formula & symmetry & functional & Ba 5p PDOS per atom integrated over occupied states & normalized first moment of the occupied Ba 5p projected density of states about E_F [eV] & N 2p PDOS per atom integrated over occupied states & normalized first moment of the occupied N 2p projected density of states about E_F [eV] & Te 5s PDOS per atom integrated over occupied states & normalized first moment of the occupied Te 5s projected density of states about E_F [eV] \\
\hline
Ba4NTe & C2/c & r²SCAN+rVV10 & 6.0 & -14.37 & 4.7 & -2.21 & 1.9 & -11.64 \\